{"compound": "the reaction BCl3* → BCl2* + Cl* on Mo(321) precovered with 23.4 B per nm²", "system": "1.11 nm² cell", "method": "rev-vdW-DF2", "remark": "this method missed its lab check on clean surfaces' barriers; the surface itself rearranges; the layer rearranges into a lower form than its reference; the layer has a lower arrangement that the search missed; the saddle has no imaginary mode on a rigid slab; counts from the reactant's rearranged layer", "reverse activation barrier from the separately adsorbed products [eV]": 0.33}